Calculated properties

elemental silicon [Fd-3m], brittle cleavage on a (111) plane containing an interstitial iron layer, Fe coverage 1.95 atoms nm⁻² or 1 per 4 primitive 1×1 cells, no net cell charge, cleavage through a 2.36 Å interlayer gap | r2SCAN | max. atomic magnetic moment (rigid opening displacement δ = 2.2 Å) 3.10 μB | maximum local magnetic moment at large rigid separation 3.14 μB